First-principles data

GGA-PBEsol predicts that Y2Sc4SiS5 in C2/m (wavelength: 555, thickness: 200) has a yellowness b* of -2, a chroma C* of 4, a share of sunlight that a flat surface absorbs of 48 %, a transmittance of daylight through a film 200 nm thick of 0.00 %, a width of the hyperbolic range of photon energy of 0.00 eV and a contrast of the reflectance between polarisations at 555 nm of 2 points.
r²SCAN predicts that B2 TiFe (wavelength: 633, thickness: 10) has a yellowness b* of -1, a chroma C* of 1, a share of sunlight that a flat surface absorbs of 44 %, a transmittance of daylight through a film 10 nm thick of 10 %, a width of the hyperbolic range of photon energy of 0.00 eV and a contrast of the reflectance between polarisations at 633 nm of 0 points.
r²SCAN gives orthorhombic Rb3AgAu3 in Cmcm (wavelength: 1064, thickness: 10) a yellowness b* of 1, a chroma C* of 6, a share of sunlight that a flat surface absorbs of 55 %, a transmittance of daylight through a film 10 nm thick of 63 %, a width of the hyperbolic range of photon energy of 0.20 eV and a contrast of the reflectance between polarisations at 1064 nm of 57 points.
r²SCAN predicts that trigonal Ba2LaZnTe2 in P-3m1 (wavelength: 633, thickness: 10) has a yellowness b* of -12, a chroma C* of 17, a share of sunlight that a flat surface absorbs of 65 %, a transmittance of daylight through a film 10 nm thick of 79 %, a mean absorption of a small sphere in water from 400 to 700 nm of 11.9 μm² per μm³ and a mean absorption of a small sphere in water from 700 to 1350 nm of 21.0 μm² per μm³.
r²SCAN predicts that monoclinic Ca7LaPt2 in C2/m (wavelength: 633, thickness: 10) has a yellowness b* of 12, a chroma C* of 12, a share of sunlight that a flat surface absorbs of 34 %, a transmittance of daylight through a film 10 nm thick of 57 %, a width of the hyperbolic range of photon energy of 0.00 eV and a contrast of the reflectance between polarisations at 633 nm of 3 points.
r²SCAN+rVV10 predicts that orthorhombic Er7Ga2Si6 in Immm (wavelength: 633, thickness: 10) has a yellowness b* of -1, a chroma C* of 3, a share of sunlight that a flat surface absorbs of 52 %, a transmittance of daylight through a film 10 nm thick of 27 %, a width of the hyperbolic range of photon energy of 0.00 eV and a contrast of the reflectance between polarisations at 633 nm of 3 points.
r²SCAN gives monoclinic IrAl4 in C2/m (wavelength: 633, thickness: 10) a yellowness b* of 0.0, a chroma C* of 2, a share of sunlight that a flat surface absorbs of 44 %, a transmittance of daylight through a film 10 nm thick of 27 %, a width of the hyperbolic range of photon energy of 0.32 eV and a contrast of the reflectance between polarisations at 633 nm of 24 points.
GGA-PBEsol predicts that cubic Ca2Y6SbSe7 in Fm-3m (wavelength: 555, thickness: 200) has a yellowness b* of -11, a chroma C* of 11, a share of sunlight that a flat surface absorbs of 53 %, a transmittance of daylight through a film 200 nm thick of 2 %, a width of the hyperbolic range of photon energy of 0.00 eV and a contrast of the reflectance between polarisations at 555 nm of 0 points.